Computed values

## BaMgAuSiGe (C2221)
LDA results
remark: doubtful: it includes the strain energy of another functional's geometry
ΔE_mix vs. I-4m2 BaMgAuSi2 and I-4m2 BaMgAuGe2: -1.176 meV atom⁻¹